Simulation summary

We ran DFT (PBEsol) on AlInZn3O6 (space group R3m, No. 160) (-1% axial strain in the [0001] direction) and found that its V/N is 11 Å3/atom.
We ran DFT (PBE) on SnCdAg2 (space group P3m1, No. 156) (-1.5% (10-10) biaxial strain) and found that its unit-cell parameter c is 9.628 Å, its ρ is 8.658 g/cm3, its avg. NN distance rNN is 2.932 Å, its d_min(Sn–first shell) is 3.053 Å, its largest Sn–ligand distance in the first coordination shell is 3.296 Å and its strain perpendicular to the (10-10) plane is 2.420 %.
We ran MACE-MPA-0 (machine-learned potential) on VZrN (space group Pmn21, No. 31) and found that its heat of formation is -1.0 eV/atom.
We ran DFT (PBEsol) on CoRhRuNb (space group Pmmm, No. 47) (+1.5% (001) biaxial strain) and found that its V/N is 14 Å3/atom.
We ran DFT (PBEsol) on SnSi5C6 (space group R3) (+1.6% biaxial strain in the (0001) plane) (remark: doubtful) and found that its electron effective mass is 0.34 m0.
When a nanosheet of ordered W0.5Mo0.5S2 is calculated with HSE06@PBE, the computed VBM–CBM gap is 2.4 eV.
We ran GW (G0W0@PBEsol) on 3C-SiC (space group F-43m, No. 216) (-0.75% axial strain in the [110] direction) and found that its computed smallest valence-to-conduction band gap at the same k-point is 5.511 eV. As measured, unstrained SiC (3C, F-43m) has a smallest direct gap of 6.0 eV (298 K).
When Rh2CuN2Cl2 (space group R3m, No. 160) (+0.75% (11-20) biaxial strain) is calculated with DFT (PBEsol), the electronic density of states near the Fermi level (within about 0.4 eV) is 0.442 states/eV per atom, the strain energy per atom is 0.927 meV atom⁻¹ and the mean in-plane stress σ∥ (positive = tensile) is 1.479 GPa.